Calculated properties

HSE06 gives CsF2 [I4/mmm] ([110]–[001] shear strain: +1.8%) (remark: doubtful: the cell may not be fully relaxed; without LO-TO splitting) a top zone-centre optical mode of 305 cm^-1.

PET-MAD-S 1.6 (machine-learned potential) predicts that NbLa2KO6 [C2/m] (remark: without LO-TO splitting) has a top zone-centre optical mode of 760 cm^-1.